With MS2, we obtain for SnTiSi2O8 (space group P3m1) (remark: doubtful: it includes the strain energy of another functional's geometry) an energy relative to the composition-weighted average of TiSi3O8 and TiSn3O8 in their P3m1 forms of 0.966 meV per atom.
With optB88-vdW, we obtain for TiSn2SiO8 (space group P3m1) (remark: doubtful: it includes the strain energy of another functional's geometry) an energy relative to the composition-weighted average of TiSi3O8 and TiSn3O8 in their P3m1 forms of 16.84 meV per atom.